formula; space group; system; theory; remark; result
clean (110) surface of molybdenum; -; "MoCl5 adsorbed on a full inhibitor layer of N,N-dimethylaniline (bound by PhNMe2 → C8H10N* + ½ H2; 2.0 per nm²), 1.54 nm² cell"; transition-state theory on rev-vdW-DF2//r²SCAN+rVV10; "not checked against measurements; with estimated vibrations"; "Arrhenius activation energy for molecular desorption (400 °C) 2.23 eV; log10 of the rate constant for non-dissociative desorption in s⁻¹ at 250 °C -3.4; log10 of the rate constant for non-dissociative desorption in s⁻¹ at 400 °C 1.4; log10 of the rate constant for non-dissociative desorption in s⁻¹ at 550 °C 4.4"
4H-SiC(0001), with one OH on each top Si atom; -; ordered monolayer of the aminosilane C22H49NSi (O-H* + R-SiMe2(NMe2) → O-SiMe2R* + HNMe2, R = octadecyl); optB88-vdW on rev-vdW-DF2 geometries; "this kind of calculation missed its lab check; on the hexagonally stacked one of this polytype's two terraces"; energetically most favorable coverage on a per-molecule basis (out of 2.04, 2.44 and 3.05) 2.04 molecules/nm²
gas-phase dissociative electron attachment e⁻ + BEt2Cl → BEtCl⁻ + C2H5; -; -; B2GP-PLYP-D3(BJ)//ωB97X-D3(BJ); not checked against measurements; reaction threshold energy from thermochemistry at 0 K 3.65 eV
the gas-phase reaction ZnCl(NiPr2) → ZnCl(NHiPr) + propene; -; -; PBE0-D3(BJ); -; "magnitude of the imaginary frequency at the transition state 950 cm⁻¹; C···H separation in the TS structure for the bond undergoing scission 1.730 Å; N···C separation in the TS structure for the bond undergoing scission 1.560 Å; length of the incipient N-H bond at the first-order saddle point 1.137 Å"
ordered Hf0.5Zr0.5O2; Pc; manganese on the hafnium site, net spin 4 μB at charge -1 and 5 μB at charge -2; r²SCAN + one-dimensional multiphonon theory with HSE06 coupling; "the host also self-traps holes; from an extrapolated curve; other routes probably dominate; depends on where the coupling is taken; such values missed their lab check badly, and real capture can be far faster"; direct non-radiative multiphonon capture cross-section for holes at 300 K, defect initially in charge state -2 2e-17 cm²
amorphous In-Zn oxide (In:Zn = 1:1); -; In atom (bonded to 5 O at 2.02 to 2.30 Å) (the higher in coupling of 2 such), defect-free, quenched sample 1; HSE06 on r²SCAN geometries; "such values missed their lab check, which had only other elements; a learned potential made the glass"; ¹¹⁵In C_Q -191 MHz
gallium antimonide GaSb; F-43m; Se substituting for Sb at the (111) coherent twin boundary, a rotation twin, charge +1; HSE06 on r²SCAN geometries; not checked against measurements; dopant segregation energy at the site closest to the fault plane, taken from the side of the polar fault with the lower dopant energy, negative values meaning segregation is favored -0.012 eV
Si_Hf at the 180° domain wall on (110) in polar orthorhombic Hf0.5Zr0.5O2 (space group Pca2_1); -; with the tetragonal pattern reversed and the polar layers in register, cations ordered in planes that alternate along c, charge 0, defect at (0, 0, 0) of the non-polar parent's cell, one defect per 74 Å² of wall; r²SCAN on r²SCAN+rVV10 geometries; not checked against measurements; magnitude of ΔE between the domains on either side of the wall 0.000 eV